Task: estimate the optB88-vdW//rev-vdW-DF2 result for dissociation of adsorbed H2O2 into 2 adsorbed OH on Mo(110) at a Cl precoverage of 8.9 nm⁻² (1.12 nm² of surface per periodic cell) (remark: the same calculation in rev-vdW-DF2 missed its lab check on clean surfaces' barriers; the layer rearranges into a higher form than its reference, and a lower one may exist; the barrier may be too high, as the path starts above the reactants' lowest state; the saddle is mainly another motion than the bond's breaking).
Answer: reverse E_a relative to isolated adsorbed products 5.59 eV

Task: estimate the RPBE//rev-vdW-DF2 result for the reaction HCOOH* → COOH* + H* on Ru(0001) precovered with 2.5 acac per nm² (1.59 nm² cell, acac: acetylacetonate) (remark: the saddle is mainly another motion than the bond's breaking; the top lies below the separated reactants or products).
Answer: reverse E_a relative to isolated adsorbed products 1.48 eV

Q: What does RPBE//rev-vdW-DF2 give for the surface reaction CH4* → CH3* + H* over Si-terminated CoSi2(111) with a preadsorbed CH3 density of 5.4 per nm² (1.12 nm² of surface per periodic cell) (remark: the surface itself rearranges; the layer rearranges into a lower form than its reference)?
A: The reverse E_a relative to isolated adsorbed products is 2.02 eV.

Q: What does r²SCAN+rVV10//rev-vdW-DF2 give for the reaction Rh(C2H4)2* → Rh(C2H4)* + C2H4* on Al/Rh-terminated RhAl(110) precovered with 5.9 AlCl per nm² (1.01 nm² cell) (remark: the same calculation in rev-vdW-DF2 missed its lab check on clean surfaces' barriers; an adsorbed state may be short-lived; the barrier may be too high, as the path starts above the reactants' lowest state; the layer rearranges into a higher form than its reference, and a lower one may exist; the barrier may be too low, as DFT didn't follow the whole path)?
A: The reverse E_a relative to isolated adsorbed products is 3.62 eV.